At the LDA level, a slab model of the (001) surface of Ag (about 12 Å thick, with gold in place of the outermost silver) shows a mean NN distance of 2.823 angstrom, a thickness d from the bottommost to the topmost atom of 9.985 angstrom and a nearest-neighbour separation between a substitutional atom and the host film of 2.820 angstrom.
According to GGA-PBE, CNV2 (1 1 0) [P4/mmm] (4.1 Å slab) has a mean NN distance of 1.989 angstrom, a separation of the film's two opposite outermost atomic planes of 2.179 angstrom and a minimum interatomic distance of 1.954 angstrom.
At the GGA-PBEsol level, a slab model of the (001) surface of Mo2W (roughly 13 Å in thickness, a {110} face of the cubic parent, outermost molybdenum substituted with ruthenium) shows a mean NN distance of 2.609 angstrom, a thickness d from the bottommost to the topmost atom of 10.73 angstrom and a nearest-neighbour separation between a substitutional atom and the host film of 2.558 angstrom.
According to GGA-PBE, the (010) surface of W5Mo [Cmmm] (9.0 Å film) has a mean NN distance of 2.690 angstrom, a separation of the film's two opposite outermost atomic planes of 6.621 angstrom and a minimum interatomic distance of 2.675 angstrom.
According to GGA-PBE, the (001) surface of wolframite-type MgWO4 [P2/c] (5.0 Å film) has a mean NN distance of 1.818 angstrom, a separation of the film's two opposite outermost atomic planes of 4.242 angstrom and a minimum interatomic distance of 1.787 angstrom.
At the GGA-PBE level, the (100) surface of CeFeSi [P4/nmm] (6.1 Å film) shows a mean NN distance of 2.448 angstrom, a separation of the film's two opposite outermost atomic planes of 4.427 angstrom and a minimum interatomic distance of 2.312 angstrom.
According to GGA-PBE, Cd2HgS2Se (11-20) [P3m1] (6.4 Å slab) has a mean NN distance of 2.539 angstrom, a separation of the film's two opposite outermost atomic planes of 4.754 angstrom and a minimum interatomic distance of 2.490 angstrom.
According to r²SCAN, tetragonal Al3Zr (1 0 0) (8.0 Å slab) has a mean NN distance of 2.819 angstrom, a separation of the film's two opposite outermost atomic planes of 6.263 angstrom and a minimum interatomic distance of 2.776 angstrom.
According to GGA-PBE, a (110) film of KCl (about 8 Å thick, with Rb for the outermost K) has a mean NN distance of 3.309 angstrom, a thickness d from the bottommost to the topmost atom of 5.594 angstrom and a nearest-neighbour separation between a substitutional atom and the host film of 3.309 angstrom.
According to GGA-PBE, the (001) surface of rock-salt NbC [Fm-3m] (9.0 Å film) has a mean NN distance of 2.144 angstrom, a separation of the film's two opposite outermost atomic planes of 6.799 angstrom and a minimum interatomic distance of 2.048 angstrom.
At the LDA level, CGe3 (11-20) [P3m1] (7.2 Å slab) shows a mean NN distance of 2.107 angstrom, a separation of the film's two opposite outermost atomic planes of 6.985 angstrom and a minimum interatomic distance of 1.862 angstrom.
According to GGA-PBEsol, AgCoSb2Y2 (11-20) [R3m] (4.6 Å slab) has a mean NN distance of 2.589 angstrom, a separation of the film's two opposite outermost atomic planes of 3.019 angstrom and a minimum interatomic distance of 2.393 angstrom.
According to GGA-PBEsol, Al2C2TiW3 (11-20) [P3m1] (6.0 Å slab) has a mean NN distance of 2.197 angstrom, a separation of the film's two opposite outermost atomic planes of 4.869 angstrom and a minimum interatomic distance of 2.002 angstrom.
According to GGA-PBEsol, Li2NbO6Ta (11-20) [R-3] (10.3 Å slab) has a mean NN distance of 1.889 angstrom, a separation of the film's two opposite outermost atomic planes of 9.749 angstrom and a minimum interatomic distance of 1.768 angstrom.
At the GGA-PBEsol level, BiBrO4Sc2 (1 0 1) [P4/mmm] (7.2 Å slab) shows a mean NN distance of 2.089 angstrom, a separation of the film's two opposite outermost atomic planes of 6.243 angstrom and a minimum interatomic distance of 1.904 angstrom.
At the GGA-PBEsol level, the (010) surface of Cd3ZnS2Se2 [Cm] (4.1 Å film) shows a mean NN distance of 2.381 angstrom, a separation of the film's two opposite outermost atomic planes of 2.670 angstrom and a minimum interatomic distance of 2.258 angstrom.
According to PBE+D3(BJ), a freestanding sheet of Br2LaZr [R3m] (2-layer) has a mean NN distance of 2.915 angstrom, a thickness d from the bottommost to the topmost atom of 16.51 angstrom and a mean interlayer spacing ⟨d⟩ of 9.808 angstrom.
At the GGA-PBE level, Au3Li2Sn (0 1 0) [C2/m] (4.2 Å slab) shows a mean NN distance of 2.649 angstrom, a separation of the film's two opposite outermost atomic planes of 2.470 angstrom and a minimum interatomic distance of 2.603 angstrom.
According to GGA-PBEsol, a (001) film of Al2Si2O7 (about 9 Å thick (on the ordered crystal's own axes), with Ga for the outermost Al) has a mean NN distance of 1.651 angstrom, a thickness d from the bottommost to the topmost atom of 7.366 angstrom and a nearest-neighbour separation between a substitutional atom and the host film of 1.745 angstrom.
According to GGA-PBE, the (11-20) surface of LaBiS3 [P3m1] (6.9 Å film) has a mean NN distance of 2.640 angstrom, a separation of the film's two opposite outermost atomic planes of 5.513 angstrom and a minimum interatomic distance of 2.501 angstrom.
According to GGA-PBEsol, a slab model of the (110) surface of Fe (about 11 Å thick, with palladium in place of the outermost iron) (remark: doubtful) has a mean NN distance of 2.399 angstrom, a thickness d from the bottommost to the topmost atom of 10.17 angstrom and a nearest-neighbour separation between a substitutional atom and the host film of 2.554 angstrom.
According to GGA-PBE, a slab model of the (110) surface of Na2Se (about 10 Å thick, with silver in place of the outermost sodium) has a mean NN distance of 2.780 angstrom, a thickness d from the bottommost to the topmost atom of 7.111 angstrom and a nearest-neighbour separation between a substitutional atom and the host film of 2.690 angstrom.
At the GGA-PBE level, Al2AsGaP2 (11-20) [P3m1] (3.9 Å slab) shows a mean NN distance of 2.329 angstrom, a separation of the film's two opposite outermost atomic planes of 2.636 angstrom and a minimum interatomic distance of 2.301 angstrom.
At the r²SCAN level, AlAs3Ga2 (11-20) [P3m1] (10.0 Å slab) shows a mean NN distance of 2.437 angstrom, a separation of the film's two opposite outermost atomic planes of 8.481 angstrom and a minimum interatomic distance of 2.416 angstrom.